DFT results

Si3Ge (space group P-4m2) in which Al replaces 2.08% of the Si atoms (7.5×10²⁰ cm⁻³), ordered alloy, periodic array of neutral dopants, site beside 2 Si and 2 Ge, at the undoped r2SCAN lattice, site symmetry mm2, no spin-orbit coupling by LAK on r2SCAN geometries (remark: not checked against measurements; another form is close in energy, and other methods may prefer it) → band velocity relative to the undoped band's (corrected for the array's band folding, at the Fermi surface) 0.97, spectral weight kept by the unfolded band (at the Fermi surface) 89 %, share of the band on Al (at the Fermi surface) 3.5 %, share of the band on the replaced atom before doping (at the Fermi surface) 1.4 %
SnO2:Cl (P42/mnm, 1.04% of O sites, [Cl] = 5.7×10²⁰ cm⁻³), periodic neutral dopants on C2v sites, pristine r2SCAN cell, no SOC by TASK on r2SCAN geometries (remark: not checked against measurements; another form is close in energy, and other methods may prefer it) → band velocity relative to the undoped band's (corrected for the array's band folding, at the Fermi surface) 0.99, spectral weight kept by the unfolded band (at the Fermi surface) 98 %, share of the band on Cl (at the Fermi surface) 0.7 %, share of the band on the replaced atom before doping (at the Fermi surface) 0.5 %
Bi-substituted 3C-SiC (F-43m, 1.56% of the Si sublattice, dopant concentration 7.6×10²⁰ cm⁻³), neutral dopants in a periodic supercell, undoped r2SCAN lattice parameters, without SOC by HSE06 on r2SCAN geometries (remark: not checked against measurements) → band velocity relative to the undoped band's (corrected for the array's band folding, at the Fermi surface) 1, spectral weight kept by the unfolded band (at the Fermi surface) 99 %, share of the band on Bi (at the Fermi surface) 2.8 %, share of the band on the replaced atom before doping (at the Fermi surface) 1.1 %
F-43m GaAs containing 6.9×10²⁰ cm⁻³ of Si_As defects (3.12% of As sites), neutral dopants in a periodic supercell, undoped r2SCAN lattice parameters, without SOC by LAK on r2SCAN geometries (remark: not checked against measurements) → band velocity relative to the undoped band's (corrected for the array's band folding, at the Fermi surface) 1, spectral weight kept by the unfolded band (at the Fermi surface) 92 %, share of the band on Si (at the Fermi surface) 4.5 %, share of the band on the replaced atom before doping (at the Fermi surface) 2.2 %